Na2Bi2S3Te (Cm), -0.8% uniaxial strain along [100] by PET-OMat-S (machine-learned potential) -> energy relative to the unstrained cell 0.196 meV/atom, uniaxial stress, positive in tension -0.297 GPa
FeRu (R-3m) by PET-OMat-S (machine-learned potential) (remark: not the ground state) -> volume 12.9 Å³/atom